[DFT-r2SCAN] Sc2HfFe (space group Pnma): first-neighbor distance r(Hf–Fe) = 2.44 Å, first-neighbor distance r(Sc–Fe) = 2.64 Å
[r2SCAN+rVV10] K3YNp2S6 (space group C2/m): first-neighbor distance r(Y–S) = 2.77 Å, first-neighbor distance r(Np–S) = 2.82 Å, first-neighbor distance r(K–S) = 3.17 Å
[DFT-r2SCAN] Pd5Zn4Zr (space group P4/mmm): first-neighbor distance r(Pd–Zn) = 2.62 Å, first-neighbor distance r(Zr–Pd) = 2.91 Å
[DFT-r2SCAN] AsNi5Sn (space group P4/mmm): first-neighbor distance r(Ni–As) = 2.32 Å, NN Ni–Ni separation = 2.61 Å, first-neighbor distance r(Ni–Sn) = 2.61 Å
[DFT-r2SCAN] Ga3InLa2Zn4 (space group P-4m2): first-neighbor distance r(Zn–Ga) = 2.46 Å, first-neighbor distance r(Zn–In) = 2.67 Å, first-neighbor distance r(La–Ga) = 3.29 Å
[DFT-r2SCAN] AuNi3Sn4Y2 (space group P-4m2): first-neighbor distance r(Ni–Sn) = 2.44 Å, first-neighbor distance r(Au–Sn) = 2.65 Å, first-neighbor distance r(Y–Sn) = 3.29 Å
[DFT-r2SCAN] RhZn7 (space group Fm-3m): first-neighbor distance r(Rh–Zn) = 2.69 Å, NN Zn–Zn separation = 2.69 Å
[r2SCAN+rVV10] Bi2Cs2In2O (space group C2/m): first-neighbor distance r(In–O) = 2.10 Å, first-neighbor distance r(In–Bi) = 2.96 Å, first-neighbor distance r(Cs–O) = 3.26 Å
[DFT-r2SCAN] Ca2MgSn5 (space group Pbam): first-neighbor distance r(Mg–Sn) = 3.20 Å, first-neighbor distance r(Ca–Sn) = 3.28 Å
[r2SCAN+U] CrCuMn2O6 (space group P1): first-neighbor distance r(Mn–O) = 1.88 Å, first-neighbor distance r(Cu–O) = 1.92 Å, first-neighbor distance r(Cr–O) = 1.93 Å
[DFT-r2SCAN] MoNb2Ta3 (space group P2_1/m): first-neighbor distance r(Ta–Mo) = 2.77 Å, first-neighbor distance r(Nb–Mo) = 2.78 Å, NN Nb–Nb separation = 2.81 Å, NN Ta–Ta separation = 2.81 Å
[DFT-r2SCAN] AsCoTa4 (space group P4/mcc): NN As–As separation = 2.52 Å, NN Co–Co separation = 2.52 Å, first-neighbor distance r(Ta–Co) = 2.56 Å